Pb3Sn2S3Te2 (R3m) / DFT (PBEsol) / cell volume per atom: 27.7 Å³ per atom
yttrium gold zinc germanide YAuZn2Ge (I4mm) / HSE06 hybrid DFT / computed band gap Eg: 0.00 eV
orthorhombic potassium cyanide (Pmmn) / r2SCAN meta-GGA / computed band gap Eg: 5.68 eV
lanthanum iron oxide La3FeO6 (Cmc21) / r2SCAN meta-GGA / maximum spin magnetic moment on a single atom: 3.940 μB